A neutral Te_Sb center (site 2 of 3) in Sb₃ScSe₂Te₄ (Cm, #8) (periodic cell with 30 atoms) was studied in PBE+D3(BJ), where its average outward relaxation of the first-neighbor shell around the defect equals 0.013 Å and its maximum change in position of a host atom equals 0.036 Å.
A neutral V_Se center (next to 3 Cd and 1 Zn) in Cd₃S₄Se₂Zn₃ (P3m1, #156) (periodic cell with 36 atoms) was studied in GGA-PBE, where its average outward relaxation of the first-neighbor shell around the defect equals -0.345 Å and its maximum change in position of a host atom equals 0.581 Å.
Within GGA-PBE, a neutral Ti vacancy in ZrTiN2 (Pmmn) (32-atom cell) is found to have an average outward relaxation of the first-neighbor shell around the defect of 0.074 Å and a maximum change in position of a host atom of 0.100 Å.
Within GGA-PBE, a neutral V_Sn center (4-fold site) in gamma-tin nitride (periodic cell with 28 atoms) is found to have an average outward relaxation of the first-neighbor shell around the defect of 0.148 Å and a maximum change in position of a host atom of 0.148 Å.
A neutral V_Y center in AgCs₂F₆Y (Fm-3m, #225) (periodic cell with 40 atoms) was studied in LDA, where its average outward relaxation of the first-neighbor shell around the defect equals 0.343 Å and its maximum change in position of a host atom equals 0.343 Å.
Within PBE+D3(BJ), a neutral V_Te center in Bi₂SeTe₂ (R-3m, #166) (periodic cell with 35 atoms) is found to have an average outward relaxation of the first-neighbor shell around the defect of -0.182 Å and a maximum change in position of a host atom of 0.219 Å.
Within GGA-PBEsol, a neutral Ta-on-Nb antisite in Li2TaNbO6 (R-3) (40-atom cell) is found to have an average outward relaxation of the first-neighbor shell around the defect of 0.003 Å and a maximum change in position of a host atom of 0.007 Å.
Within GGA-PBEsol, a neutral V_Ta center in N₄Nb₃Ta (C2, #5) (periodic cell with 32 atoms) is found to have an average outward relaxation of the first-neighbor shell around the defect of 0.134 Å and a maximum change in position of a host atom of 0.171 Å.
Within GGA-PBE, a neutral Si vacancy in Si (Ia-3) (32-atom cell) is found to have an average outward relaxation of the first-neighbor shell around the defect of -0.397 Å and a maximum change in position of a host atom of 1.134 Å.
Within r²SCAN, a neutral V_In center in InKTe₂ (I4/mcm, #140) (periodic cell with 32 atoms) is found to have an average outward relaxation of the first-neighbor shell around the defect of 0.288 Å and a maximum change in position of a host atom of 0.323 Å.
Within GGA-PBE, a neutral V_Mg center in rock-salt magnesium telluride (periodic cell with 54 atoms) is found to have an average outward relaxation of the first-neighbor shell around the defect of 0.079 Å and a maximum change in position of a host atom of 0.079 Å.
Within GGA-PBEsol, a neutral V_Si center (next to 1 Mo, 5 Si and 4 W) in MoSi₄W (P4/mmm, #123) (periodic cell with 24 atoms) is found to have an average outward relaxation of the first-neighbor shell around the defect of -0.026 Å and a maximum change in position of a host atom of 0.123 Å.
A neutral V_O center (next to 2 Hf) in Ba₂HfO₆Zr (P4/mmm, #123) (periodic cell with 30 atoms) was studied in GGA-PBEsol, where its average outward relaxation of the first-neighbor shell around the defect equals 0.014 Å and its maximum change in position of a host atom equals 0.068 Å.
A neutral Al_Ti center in AlGaTi₂ (Pmmm, #47) (periodic cell with 32 atoms) was studied in GGA-PBE, where its average outward relaxation of the first-neighbor shell around the defect equals -0.012 Å and its maximum change in position of a host atom equals 0.091 Å.
A neutral V_Ir center (site 2 of 2) in IrO₄Ti (Pmmm, #47) (periodic cell with 24 atoms) was studied in GGA-PBE, where its average outward relaxation of the first-neighbor shell around the defect equals 0.177 Å and its maximum change in position of a host atom equals 0.245 Å.
A neutral V_Ge center (next to 4 Ge) in GeSi₂ (P3m1, #156) (periodic cell with 36 atoms) was studied in LDA, where its average outward relaxation of the first-neighbor shell around the defect equals -0.452 Å and its maximum change in position of a host atom equals 0.495 Å.
Within GGA-PBE, a neutral V_O center (site 2 of 3) in θ-alumina (periodic cell with 30 atoms) is found to have an average outward relaxation of the first-neighbor shell around the defect of -0.069 Å and a maximum change in position of a host atom of 0.147 Å.
A neutral V_S center (site 8 of 8) in CdS₈Zn₇ (P3m1, #156) (periodic cell with 48 atoms) was studied in r²SCAN, where its average outward relaxation of the first-neighbor shell around the defect equals -0.184 Å and its maximum change in position of a host atom equals 0.801 Å.
Within PBE+D3(BJ), a neutral S vacancy (site 2 of 5) in W4S5Se3 (Pm) (24-atom cell) is found to have an average outward relaxation of the first-neighbor shell around the defect of -0.041 Å and a maximum change in position of a host atom of 0.047 Å.
A neutral V_B center in B₂MgO₆Ti (R-3, #148) (periodic cell with 40 atoms) was studied in GGA-PBEsol, where its average outward relaxation of the first-neighbor shell around the defect equals 0.280 Å and its maximum change in position of a host atom equals 0.281 Å.
Within GGA-PBE, a neutral V_Ba center in double perovskite barium magnesium tungstate (periodic cell with 30 atoms) is found to have an average outward relaxation of the first-neighbor shell around the defect of 0.039 Å and a maximum change in position of a host atom of 0.097 Å.
A neutral V_O center (site 2 of 2) in LaAlO₃ (lanthanum aluminate) (I4/mcm, #140) (periodic cell with 40 atoms) was studied in GGA-PBE, where its average outward relaxation of the first-neighbor shell around the defect equals 0.001 Å and its maximum change in position of a host atom equals 0.029 Å.
Within GGA-PBEsol, a neutral V_Al center in AlMg₃Pt₂ (Fd-3m, #227) (periodic cell with 24 atoms) is found to have an average outward relaxation of the first-neighbor shell around the defect of 0.035 Å and a maximum change in position of a host atom of 0.111 Å.
A neutral V_Ga center (site 1 of 3) in Ga₃InS₄ (P3m1, #156) (periodic cell with 32 atoms) was studied in PBE+D3(BJ), where its average outward relaxation of the first-neighbor shell around the defect equals 0.016 Å and its maximum change in position of a host atom equals 0.810 Å.